At the LDA (VWN) level, Na4Be4As3P [#107] (remark: doubtful: it includes the strain energy of another functional's geometry) shows an energy of mixing ΔE_mix (reference states: NaBeP and NaBeAs, both in space group P4/nmm) of 1.430 meV per atom.